PBEsol on r2SCAN+rVV10 geometries predicts that a shorted capacitor of polar (Pca21) HfO2 (001) between Ti-ended TiN(111) electrodes (8 cation planes thick, rock-salt TiN strained to fit the film, abrupt single-domain model, polarization counted from cubic fluorite) (remark: the same calculation in r2SCAN+rVV10 missed its lab check; includes any change in the interface's bonding) has an electron barrier with polarization pointing away from the electrode minus that with it pointing toward the electrode of -0.01 eV.